Simulation summary

With GGA-PBEsol, we obtain for S5Se3VW3 (P3m1, trigonal) (+3% equibiaxial strain in (0001), other strain components zero) a density of states within about 0.4 eV of the Fermi energy of 0.167 states/eV per atom, a spin polarisation in the vicinity of the Fermi level of -24.02 % and a largest on-site spin moment of 0.946 Bohr magnetons.
Calculations on AsInNiZn (P3m1, trigonal) (same cell size and shape as NiZnInSb) with GGA-PBE yield a ⟨dNN⟩ of 2.551 Å and an As-site bond length averaged over the 9 nearest neighbours of 2.878 Å.
With GGA-PBEsol, we obtain for ordered Sn0.5Si0.5O2 (P2, monoclinic) ([010] axis strained uniaxially by +0.75%) a strain energy Es of -0.029 meV per atom and an axial stress under uniaxial loading (tensile positive) of 0.231 GPa.
Calculations on IrNiAs (P4/nmm) with GGA-PBE yield a V/N of 14 Å³/atom.